DFT results

TaRhSi [Pnma, No. 62], Ag at the Rh position, 25% Ag by DFT-PBEsol => density of states N(E) averaged over approximately EF ± 0.4 eV 0.455 states/eV per atom
FeNiAs [P-62m], Pt substituting for Ni, 1 in 9 by HSEsol (remark: not the ground state) => density of states N(E) averaged over approximately EF ± 0.4 eV 0.257 states/eV per atom, spin polarisation in the vicinity of the Fermi level 23.34 %, net μ_spin per cell 26.96 μ_B, largest local magnetic moment (spin contribution) 3.131 μ_B
Ba4Ta2O9 [P63/m], Se substituting for O (4-fold site), 1 in 18 by DFT-HSE06 => unit-cell edge length a 6.104 Å, lattice constant c 16.79 Å, average nearest-neighbor distance at the doped site 2.602 Å, change in cell volume per atom 2.989 %
ordered Hf0.5Zr0.5Ge [R-3m, No. 166] by DFT-PBEsol => density of states N(E) averaged over approximately EF ± 0.4 eV 0.280 states/eV per atom